First-principles data

When lone ruthenium atom on a free-standing one-layer 1H-WSe2 membrane with a small pore of two neighbouring missing Se columns is calculated with r2SCAN+rVV10 (remark: not checked against measurements; assumes that the spin changes freely; leaving the opening costs more), the barrier to cross the sheet from its landing position is 0.28 eV. When pentakis(dimethylamido)tantalum adsorbed on a full inhibitor layer of acetylacetone (enol) (bound by Hacac → C5H7O2* + ½ H2; 2.7 per nm²) on bare (110) face of tungsten (cell footprint 1.48 nm²) is calculated with r2SCAN+rVV10, the nearest-neighbour distance from the molecule's Ta to inhibitor H is 3.06 Å, the Ta height of the precursor above the pristine layer's top heavy atom is 3.7 Å and the Q_Bader(adsorbate) is 0.02 e. When the polar orthorhombic Pca2_1 phase of ZrO2 with 12.5% of its cations replaced by La clustered on neighbouring sites and 3.12% of its O sites vacant for charge compensation (Zr28La4O62 supercell, cell shape and volume relaxed to zero stress) is calculated with r2SCAN+rVV10 (remark: the polar phase is strongly distorted), the effective coordination number (ECN) of La is 6.8, the mean bond length of lanthanum atoms is 2.405 Å, the effective coordination number (ECN) of Zr is 6.4, the mean bond length of zirconium atoms is 2.142 Å, the effective coordination number (ECN) of O is 3.2 and the mean bond length of oxygen atoms is 2.156 Å. We ran DD-RSH-CAM on the Li interstitial in anatase (titanium(IV) oxide) and found that its closest lithium–oxygen distance, charge state +1 is 1.87 Å. We ran r2SCAN+rVV10 on the reaction Mo(CO)6 → Mo(CO)5* + CO* at a full inhibitor layer of benzenethiol (bound by PhSH → C6H5* + S* + ½ H2; 2.0 per nm²) on bare Mo(110) (1.54 nm² cell) (remark: not checked against measurements) and found that its TS energy relative to separated reactants is -0.01 eV, its activation barrier relative to the adsorbed state is 0.50 eV, its shift of the transition-state energy by the inhibitor, inhibited less uninhibited surface, each at its best site is 5.30 eV and its reaction energy from the separated reactants to the adsorbed products is -1.32 eV. When interstitial carbon near the 4H-SiC(1-100)/SiO2 interface (0.9 Å into the 4H-SiC from interface 1, bonded to 3 C at charge +2, bonded to 3 C + 1 Si at charge -4) is calculated with DFT-HSE06 (remark: one site in one model; the defect moves or rebonds away from this site), the net spin moment of the cell at charge -4 is 0.00 μ_B, the shortest interatomic distance from the C atom to a bonded neighbor, C, charge state -4 is 1.533 Å and the IAO-based partial atomic charge on C at total charge -4 is -0.27 e. When a hydroxyl's O at interstitial H (charge +1) in amorphous oxide with a metal composition of In:Ga:Zn = 3:1:1 is calculated with LAK with a full core hole on r2SCAN geometries (remark: such values missed their lab check; a learned potential made the glass; some sites include a lasting rearrangement of the glass), the defect-induced shift of the O K-edge XANES centroid for the same atom (mean of 16 sites) is 0.98 eV, the shift in the center of gravity of the O K-edge absorption spectrum relative to the same atom in the defect-free structure, lowest value among 16 sites is 0.63 eV, the O K-edge absorption centroid shift relative to the same atom without the defect, maximum over 16 sites is 1.30 eV and the 1σ(ΔE_centroid) for O K-edge absorption over 16 sites is 0.20 eV. When the gas-phase dissociative electron attachment e⁻ + ZnEt(tBu) → Zn(tBu)⁻ + C2H5 is calculated with B2GP-PLYP-D3(BJ)//ωB97X-D3(BJ) (remark: not checked against measurements), the thermodynamic threshold (T = 0 K) is 1.78 eV. We ran PBE0-D3(BJ)/SMD//B3LYP-D4 on the aqueous cleavage of the In-O bond of In(OH)2(H2O)-OGa(OH)2(H2O) (a cluster model of an oxide of In, Ga, Zn or Sn, such as IGZO or ITO) by H2O2 (keeping its O-O bond) (1 M etchant, 3 more waters treated explicitly, bond from the metal to the incoming group forms first) (remark: this method missed its lab check; includes the metal's uptake of water; the metal may hold too few waters; forms with a further bridge, which can be much lower, were left out) and found that its free energy of the product complex with respect to the isolated reactants at 25 °C is -15.6 kJ/mol. When one Ne atom in glassy Al2O3 is calculated with transition-state theory on rev-vdW-DF2 on r2SCAN+rVV10 geometries (remark: not checked against measurements; a learned potential made the glass; uncertain by an order of magnitude or more; a real film may be far more permeable), the median log10 gas permeability over 5 cells (mol·m⁻¹·s⁻¹·Pa⁻¹, dilute limit, 25 °C) is -66.5, the median log10 gas permeability over 5 cells (mol·m⁻¹·s⁻¹·Pa⁻¹, dilute limit, 200 °C) is -47.1 and the median log10 gas permeability over 5 cells (mol·m⁻¹·s⁻¹·Pa⁻¹, dilute limit, 400 °C) is -37.2. We ran harmonic transition-state theory on r2SCAN+rVV10//rev-vdW-DF2 on the reaction ScCp2Cl* → ScCp2* + Cl* on Al/Sc-terminated Al3Sc(111) (remark: the same calculation in rev-vdW-DF2 missed its lab check on barriers) and found that its log10 of the forward rate constant in s⁻¹ at 200 °C is 9.9, its log10 of the forward rate constant in s⁻¹ at 300 °C is 10.4, its log10 of the forward rate constant in s⁻¹ at 400 °C is 10.7, its log10 of the reverse reaction rate per site in s⁻¹ at unit coverages and 300 °C is 10.3 and its log10 of the reactive sticking probability at 300 °C is 0.0. We ran PBEsol (partly with r2SCAN force constants) + T-matrix and Boltzmann transport on Au on C's site in 4H-SiC (P63mc) (4H polytype, hexagonal (h) C site, charge +1, no free-carrier scattering, 1e20 defects/cm³, averaged over directions) (remark: the same calculation in r2SCAN missed its lab check on dopants that give free carriers; from a small supercell, whose images affect the defect strongly) and found that its κ_lat at 300 K with the defects modeled as pure mass disorder is 124 W/m·K. When an isolated slab with 5 metal-atom layers built from bulk P42/nmc ZrO2 in the (001) orientation (indices based on a 3.6 × 3.6 × 5.2 Å unit cell, bare surfaces) is calculated with one-shot HSE06 on r2SCAN+rVV10 orbitals and geometries (remark: this method missed its lab check; the k-mesh can miss a band edge), the bulk-referenced ionization potential (average of the two surfaces) is 8.80 eV. When the reaction RuO2(OH)(μ-O)* + H2 → RuHO(OH)2(μ-O)* on methylated amorphous SiO2 (a model of SiOCH), with 2.8 Si-CH3 and 1.4 OH per nm², carrying the product of C-H* + RuO4 → C-(RuO4·H)* (cell footprint 1.45 nm²) is calculated with optB88-vdW//r2SCAN+rVV10 (remark: not checked against measurements; one patch of a glass that a learned potential made; the slab may have a lower form), the activation barrier relative to the adsorbed state is 1.21 eV, the TS energy relative to separated reactants is 1.12 eV and the reaction energy from the separated reactants to the adsorbed products is -0.66 eV. When a Ga atom (bonded to 4 O; 3.73 Å from the defect) at an O vacancy holding one H (charge -1; as H on metal; the missing O was bonded to 2 In and 1 Ga; nearest metals In at 1.9 Å, In at 2.5 Å, Ga at 3.1 Å, Ga at 3.7 Å and Ga at 3.8 Å) in non-crystalline InGaZnO4 is calculated with DFT-r2SCAN (remark: not checked against measurements; a learned potential made the glass; it may ionize in a larger cell; metals trap two of the electrons, and in HSE06 such forms are almost never as stable as charge +1; without the cell's charged background, about 0.2 eV higher per unit of positive charge; with the core hole its sign may differ), the initial-state gallium 1s core-electron binding energy minus its mean value in the film without defects is -0.40 eV and the ΔE_B(Ga 1s, initial state) with respect to the same site in the defect-free cell is 0.05 eV. We ran DD-r2SCAN on a Be-for-Hf substitution in monoclinic hafnium(IV) oxide (N↑ − N↓ equivalent to 1 μB at q = -1 and 0 μB at q = -2) (remark: it has rearranged away from the named sites; one charge is never the lowest (negative U); such values missed their lab check) and found that its effective phonon energy ħΩ in charge state -1, along the -1/-2 configuration coordinate is 29 meV, its Franck–Condon relaxation energy in charge state -2 after a vertical transition from charge state -1 is 1.50 eV, its mean number of phonons emitted (Huang–Rhys factor) on relaxing in charge state -2 from the charge -1 geometry is 41, its effective phonon energy ħΩ in charge state -2, along the -1/-2 configuration coordinate is 32 meV and its FWHM at 0 K of the luminescence from electron capture by a centre of charge -1 is 0.59 eV. When CH3C* → CH2C* + H* on the Si-terminated (10-11) surface of hexagonal MoSi2 is calculated with RPBE//rev-vdW-DF2 (remark: not checked against measurements), the Δ_rE for separately adsorbed species is -0.04 eV. We ran DFT-PBEsol on orthorhombic NiSiTi (DFT-r2SCAN optimised structure, b_0 < a_0 < c_0) and found that its ρλ along the a axis at constant λ is 120 ×10⁻¹⁶ Ω m², its ρλ along the b axis at constant λ is 79.1 ×10⁻¹⁶ Ω m², its product of bulk resistivity and electron mean free path for current along c, with constant mean free path is 125 ×10⁻¹⁶ Ω m² and its resistivity-mean free path product ρλ in the constant-λ approximation (from the orientationally averaged conductivity) is 103 ×10⁻¹⁶ Ω m². We ran harmonic transition-state theory on r2SCAN+rVV10//rev-vdW-DF2 on cleavage of a bond to H in BH2N(C(CH3)(NCH3))(CH3)* forming BHN(C(CH3)(NCH3))(CH3)* and H* on rhodium (111) (remark: the same calculation in rev-vdW-DF2 missed its lab check on barriers; the slab's lower magnetic state isn't used) and found that its log10 of the forward rate constant in s⁻¹ at 200 °C is 13.0, its log10 of the forward rate constant in s⁻¹ at 300 °C is 13.1, its log10 of the forward rate constant in s⁻¹ at 400 °C is 13.1, its log10 of the reverse reaction rate per site in s⁻¹ at unit coverages and 300 °C is 11.2 and its log10 of the reactive sticking probability at 300 °C is 0.0. We ran HSE06 on r2SCAN geometries on ZnO (P63mc) at a doping level of 2.6×10²¹ cm⁻³ (6.25% substitution of O by I) (neutral dopants in a periodic supercell, undoped r2SCAN lattice parameters, without SOC) (remark: this method missed its lab check) and found that its calculated Δ(E_C − E_V) of the pristine host with the same density n of jellium-compensated electrons is -0.273 eV, its blue shift of the absorption edge of the undoped host at the same electron concentration in jellium is 1.819 eV, its optical effective mass for the same electron doping modelled by a uniform neutralising background instead of dopants is 0.531 m_0 and its unscreened ω_p of the jellium-compensated pristine host at equal electron concentration is 2.62 eV. We ran DFT-HSE06 on a S-for-N substitution in β-trisilicon tetranitride (q = -2, S = 1/2, 3-fold coordinated N site with a mean Si–N distance of 1.74 Å, approximate C1 symmetry) (remark: this charge is never the stable one) and found that its total spin-up minus spin-down population of the N atoms is 0.23 electrons, its total spin-up minus spin-down population of the S atoms is 0.14 electrons and its total spin-up minus spin-down population of the Si atoms is 0.63 electrons. When Si3Ge (P-4m2) doped with boron to 7.5×10²⁰ cm⁻³ (2.08% of the silicon sites) (ordered alloy, periodic array of neutral dopants, site beside 4 Si, at the undoped r2SCAN lattice, site symmetry -42m) is calculated with DFT-r2SCAN (remark: not checked against measurements; another form is close in energy, and other methods may prefer it), the change in the hole Fermi energy due to spin-orbit coupling (measured down from the valence band edge, rigid-band undoped host, same hole count) is 0.036 eV. When germanium-doped Hf0.5Zr0.5O2 in the polar Pca2_1 phase, Ge on 3.12% of cation sites (cell relaxed to zero stress, single Zr16Hf15GeO64 SQS, lowest-energy polarization inversion path found with no imposed uniformity, 32 f.u.) is calculated with DFT-r2SCAN (remark: not checked against measurements), the ferroelectric switching energy barrier is 31.3 meV per formula unit. We ran DFT-r2SCAN on S at the Σ11 (113)[1-10] symmetric tilt grain boundary in fcc Cu (one solute atom per 0.85 nm²) (remark: only its sign was checked against measurements) and found that its change in ideal work of separation per segregant atom, Rice-Wang thermodynamic model, segregant remaining at its as-fractured site (negative if embrittling) is -1.80 eV and its ΔW_sep (solute at its as-cleaved surface site) is -0.34 J/m^2. When rock salt Al0.75Sc0.25N with Hf on 18.8% of the cation sites and compensating vacancies on 6.25% of the cation sites (stress-free, one quasi-random Al24Sc12Hf9N48 cell) is calculated with HSE06 on r2SCAN+rVV10 geometries (remark: this method missed its lab check), the calculated band gap (counting any defect levels) is 1.79 eV. When the aqueous cleavage of the Nb-N bond of NbO(OH)2-NHNbO(OH)2 (a cluster model of the oxidised surface of a nitride of Nb) by F⁻ (3 further explicit waters, etchant at 1 mol/L, a path on which the metal first binds the new group) is calculated with r2SCAN-D4/SMD//B3LYP-D4 (remark: this method missed its lab check; the change with temperature is unreliable; the vibrations don't confirm a saddle; the metal has fewer neighbors than in many solids, so may react far more easily than its film; the metal may hold too few waters; ωB97M-V's barriers on metals are below measured ones; forms with a further bridge, which can be much lower, were left out), the log10 of the per-bond transition state theory rate in s⁻¹ at 80 °C in 1 M etchant is 6.1. When the etch step (*Si)SiF3 → *SiF + SiF2(g) (SiF2 leaving; once the site has reacted with 2 HF) on Si(100)-(2×1), with one H on each dimer atom (1.18 nm² cell) is calculated with r2SCAN+rVV10 (remark: this method missed its lab check on desorption), the net reaction energy after product desorption is 2.27 eV and the ΔE_des of the gaseous product is 0.37 eV. When an In-for-Ga substitution in Al7GaN8 (Cm, No. 8) (ordered alloy) is calculated with DFT-HSE06, the single stable charge state of the dopant is 0.00 e. We ran r2SCAN ΔSCF on r2SCAN+rVV10 geometries on a Cl atom (in Cl2MoO2; bonded to Mo, and to Ga of the surface) of reacted MoO2Cl2 (split into ClMoO2 (on Ga and N) and Cl (on Ga)) on clean (10-10)-oriented GaN surface (adsorption density 1.01 nm⁻²) (remark: its lab check passed, but had no case like this; other products may be lower) and found that its Cl 2p3/2 core-electron binding energy (CEBE) from the adsorbate-free substrate's vacuum level on a scale anchored to one measured line is 203.90 eV. When the formation of solid NiSi2 from gaseous Ni(PF3)4 and Si2H6 with release of 4 PF3(g) and 3 H2(g) is calculated with rev-vdW-DF2 (remark: this method missed its lab check, putting depositions too far uphill), the electronic energy of reaction is 0.36 eV, the Gibbs reaction energy at 200 °C, all gases at 1 bar each is -3.14 eV, the Gibbs reaction energy at 300 °C, all gases at 1 bar each is -3.79 eV and the Gibbs reaction energy at 400 °C, all gases at 1 bar each is -4.44 eV. We ran ωB97M-V//ωB97X-D3(BJ) on gaseous Al(NMe2)3 (name: tris(dimethylamido)aluminium) (remark: not checked against measurements; the ion is at best metastable) and found that its adiabatic electron affinity (AEA) is -0.34 eV and its vertical electron detachment energy of the anion is 0.50 eV. When the etch step CH3Cl(g) → CH3 (on 1 Ir) + Cl (on 1 Ir) (CH3Cl breaking its C-Cl bond) on (110)-oriented IrO2 with a clean surface (simulation cell with a 1.20 nm² cross-section parallel to the surface) is calculated with RPBE//r2SCAN+rVV10 (remark: not checked against measurements; its electronic state is in doubt), the E_a from the adsorbed state is 1.15 eV, the TS energy relative to separated reactants is 0.57 eV and the activation energy of the reverse reaction is 2.03 eV.